Computed values

1. Hg3CaAs6O18Br2 in P1: r²SCAN E_f -1.31 eV atom⁻¹
2. titanium nickel germanide TiNi5Ge in P6_3/mmc: r²SCAN E_f -0.20 eV atom⁻¹
3. IrWSe5 in P1, no spin: r²SCAN+rVV10 E_f -0.40 eV atom⁻¹
4. lanthanum niobium selenide LaNbSe4 in P-1: r²SCAN+rVV10 E_f -1.39 eV atom⁻¹
5. Cu2RhTi2Ge2Si2 in Pnma, no spin: r²SCAN E_f -0.43 eV atom⁻¹
6. Mg3N2 in R-3c, no spin: r²SCAN E_f -0.87 eV atom⁻¹ [experiment: Mg3N2 (Ia-3): formation enthalpy = -0.96 eV/atom]
7. W4CrSi3 in I4/mcm: r²SCAN E_f -0.20 eV atom⁻¹
8. ScAsF8 in R-3m: r²SCAN+rVV10 E_f -2.89 eV atom⁻¹
9. bismuth oxide Bi2O3 in P3: r²SCAN E_f -1.15 eV atom⁻¹ [experiment: Bi2O3 (P21/c): formation enthalpy = -573.9 kJ/mol, or -1.19 eV/atom]
10. LiWSbO6 in Pbcn: r²SCAN E_f -2.06 eV atom⁻¹
11. SnCu3Li7Na4Te9 in C222_1: HSEsol E_f -0.81 eV atom⁻¹
12. hafnium titanium chromium germanide HfTi2Cr3Ge3 in Pnma: r²SCAN E_f -0.46 eV atom⁻¹
13. strontium yttrium bismuth selenide Sr2YBiSe5 in C2/m: r²SCAN E_f -1.78 eV atom⁻¹
14. SnCrSeO4 in P1: r²SCAN+U+rVV10 E_f -1.73 eV atom⁻¹
15. Mn-Cu compound MnCu2 in Pbcm: r²SCAN E_f -0.03 eV atom⁻¹
16. nickel palladium antimonide Ni2Pd6Sb in Immm: r²SCAN E_f -0.12 eV atom⁻¹
17. lanthanum titanium arsenide LaTiAs2 in Pbcm, no spin: r²SCAN+rVV10 E_f -1.34 eV atom⁻¹
18. CoTiMoS6 in Pm: r²SCAN+rVV10 E_f -0.95 eV atom⁻¹
19. beryllium phosphide Be3P2 in I-42d: r²SCAN+rVV10 E_f -0.33 eV atom⁻¹
20. strontium nickel silicide SrNi4Si in P4/nmm: r²SCAN E_f -0.14 eV atom⁻¹
21. GeW2O7 in P2_1/c: r²SCAN+U+rVV10 E_f -2.03 eV atom⁻¹
22. zirconium tantalum vanadium selenide ZrTaV2Se6 in R-3: r²SCAN+rVV10 E_f -1.09 eV atom⁻¹
23. RuY2LuGdBr5 in P1: r²SCAN E_f -1.57 eV atom⁻¹
24. AlPO4 in I4/m: r²SCAN+rVV10 E_f -2.85 eV atom⁻¹ [experiment: AlPO4 (berlinite, P3121): formation enthalpy = -1733.4 kJ/mol, or -2.9942 eV/atom (298.15 K)]
25. thiospinel Sc2FeS4: r²SCAN E_f -1.70 eV atom⁻¹
26. Al2MgTeSe3 in P1: r²SCAN+rVV10 E_f -1.02 eV atom⁻¹
27. Sn2Mn2Ni3Na2O10 in P-1: r²SCAN E_f -1.63 eV atom⁻¹
28. magnesium gallium telluride MgGa2Te4 in I-4: r²SCANh E_f -0.64 eV atom⁻¹
29. CoSiTe4 in P2/m: HSE06+D3 E_f -0.13 eV atom⁻¹
30. yttrium tantalum fluoride YTaF8 in Pm-3m: r²SCAN+rVV10 E_f -3.78 eV atom⁻¹
31. magnesium nickel zirconium oxide MgNiZrO4 in Pmma: r²SCAN+U E_f -2.82 eV atom⁻¹
32. RhHfO5B in P-1: r²SCAN E_f -2.39 eV atom⁻¹